First-principles data

TlPF4 [C2] | WC | me* 1.32 m0
Pb2Sn2S3Te [Cm] | vdW-DF2 | me* 0.21 m0